Computed values

r²SCAN+rVV10 predicts that the reaction Sb(CH3)3(g) → Sb(CH3)2* + CH3* (dissociative adsorption; Sb(CH3)2 goes to the Ga atom and CH3 to the As atom) at two bonded surface atoms (bare Ga and bare As) on clean GaAs(111)A-(2×2) surface (periodic surface cell, 1.66 nm²) (remark: a structure isn't fully relaxed) has a Bader charge on the reacting Ga atom in the transition state of 0.56 e, a Bader charge on the reacting As atom in the transition state of -0.54 e, a Bader charge on the reacting Sb atom in the transition state of 0.68 e and a Bader charge on the reacting C atom in the transition state of -0.14 e.
r²SCAN+rVV10 gives the reaction O-GaEt2* + N2O → O-GaEt(OEt)* + N2 (oxidant's insertion; following O-H* + GaEt3 → O-GaEt2* + C2H6; the grafted Ga is bonded to one O and one OH of the surface) on hydroxylated β-Ga$_{2}$O$_{3}$(010) with 5.8 terminal and 5.8 bridging OH/nm² (periodic surface cell, 1.37 nm²) a Bader charge on the reacting Ga atom in the transition state of 1.63 e, a Bader charge on the reacting C atom in the transition state of -0.23 e, a Bader charge on the reacting N atom in the transition state of 0.09 e and a Bader charge on the reacting O atom in the transition state of -0.57 e.